According to HSE, ordered Mg0.4Zn0.6S0.4Te0.6 (R3m) has an a-axis length of 4.214 Å, a lattice parameter c of 52.04 Å, a crystallographic density D_x of 4.306 g/cm^3, a mean nearest-neighbour distance of 2.502 Å and a closest atom–atom distance of 2.345 Å. At the LDA level, a Fe_Ir center in Nb2Ir2GaBi intermetallic (Fdd2) (site fraction 1/8) (remark: doubtful: the moment doesn't fit the electron count, so bands are partly filled on this k-mesh) shows a net spin magnetization integrated over the cell of 0.549 Bohr magnetons and a highest spin moment of any atom of 0.396 Bohr magnetons. At the r²SCAN level, MnRhPtAl intermetallic (F-43m) (remark: doubtful: the cell is unstable against strain in DFT) shows a polycrystalline longitudinal elastic wave velocity v_l of 5.105 km s⁻¹, a transverse wave speed c_T in a polycrystalline solid of 2.516 km s⁻¹ and a θ_D from the mean sound velocity of 348.2 K. According to OFR2, a Si_Ga center (5-fold site) in La2Pt4NiGa3 intermetallic (C222) (site fraction 1/9) (remark: doubtful: it includes the strain energy of another functional's geometry) has a substitution energy of -0.54 eV.